Simulation summary

At the DFT (r2SCAN) level, the Ta2AlC/α-Ga2O3 (0001) interface shows an energy per unit interface area of -2.83 J m⁻².
According to DFT (r2SCAN), the VNi3/ZnSe (001) interface has an energy per unit interface area of 1.34 J m⁻².
At the DFT (r2SCAN) level, the Ni2B/diamond (110) interface shows an energy per unit interface area of 4.04 J m⁻².
According to DFT (r2SCAN), Er on ZnS(110) has an energy per unit interface area of -4.53 J m⁻².